First-principles data

compound & functional & minimum adatom–Ta distance in the ground-state adsorption geometry [Å] & height above the topmost atom of the clean surface at the most stable adsorption site [Å] & q$_{Bader}$ at the most stable adsorption site [e] & adatom spin moment magnitude (Hirshfeld) at the preferred adsorption site [Bohr magnetons] \\
\hline
a single B adatom on bare θ-TaN(0001), ending in Ta & rev-vdW-DF2 & 2.19 & 1.36 & -1.12 & 0.00 \\